Computed values

We ran r2SCAN on an O atom (bonded to 3 In and 1 Zn; 2.89 Å from the defect) at an O vacancy (charge +2; the missing O was bonded to 3 In and 1 Zn; nearest metals In at 2.2 Å, Zn at 2.2 Å, In at 2.5 Å, In at 2.5 Å and Zn at 3.2 Å) in a-In-Zn-O (cation ratio In:Zn = 1:2) (remark: not checked against measurements; a learned potential made the glass; includes a lasting rearrangement of the glass; without the cell's charged background, about 0.2 eV higher per unit of positive charge; with the core hole its sign may differ) and found that its O 1s XPS binding energy shift (initial-state approximation) referenced to the mean of all O sites in the defect-free film is -0.13 eV and its defect-induced initial-state shift in the O 1s binding energy of the same atom is 0.20 eV.

We ran r²SCAN on HSE06 geometries on a lithium substitutional on zinc complexed with a vacant oxygen site in ZnO (charge 0, spin 1/2, about Cs symmetry, nucleus: O with 4 Zn at 1.94 to 2.00 Å, 3.22 Å from the atom with the most spin, mean of 2 alike) (remark: this charge is never the stable one) and found that its ¹⁷O NQCC is -0.81 MHz and its spin density integrated over the atom's Voronoi cell is 0.034 electrons.